Computed values

We ran r2SCAN+rVV10 on a polar o-phase (Pca21) Hf₀.₅Zr₀.₅O₂ (100) film with 6 layers of metal ions and vacuum on both sides (polar axis c, Hf and Zr in alternate planes, 1×2 cell, bare, doped with 2 Ga for Hf and 1 O vacancy per 51 Å² cell, dopants in the second cation layer at the face with the lower vacuum level before doping) (remark: not checked against measurements; the doped film is only metastable) and found that its Ga solution energy with β-Ga₂O₃ as the Ga source and monoclinic HfO₂ as the sink is 0.542 eV per Ga and its change with doping in E_vac(high) − E_vac(low), with high and low denoting the faces as ranked before doping is -0.05 eV.
We ran LDA on r2SCAN+rVV10 geometries on an unsupported (101) thin film of I41/amd anatase TiO₂ with a thickness of 6 metal-atom layers (2×1 cell, bare, doped with 2 Ga for Ti and 1 O vacancy per 39 Å² cell, dopants in the outermost cation layer) (remark: not checked against measurements) and found that its solution energy (taking up β-Ga2O3 and giving off rutile TiO2) is 0.584 eV per Ga and its doping-induced shift of the dopant-side vacuum level relative to the far-side vacuum level is -0.43 eV.
When a free-standing wurtzite (P6_3mc) AlN(10-10) slab with 6 cation layers (3×2 cell, bare, doped with 1 Ga for Al per 92 Å² cell, dopants in the outermost cation layer) is calculated with r2SCAN on r2SCAN+rVV10 geometries (remark: not checked against measurements), the solution energy (taking up wurtzite GaN and giving off wurtzite AlN) is -0.316 eV per Ga and the doping-induced shift of the dopant-side vacuum level relative to the far-side vacuum level is 0.04 eV.
We ran one-shot HSE06 on r2SCAN+rVV10 orbitals and geometries on a free-standing wurtzite (P6_3mc) ZnO(10-10) slab with 6 cation layers (2×1 cell, bare, doped with 1 Ga for Zn and 1 N for O per 34 Å² cell, dopants in the second cation layer) (remark: not checked against measurements) and found that its solution energy (taking up β-Ga2O3 and NH3 and giving off wurtzite ZnO and H2O) is 1.219 eV per Ga.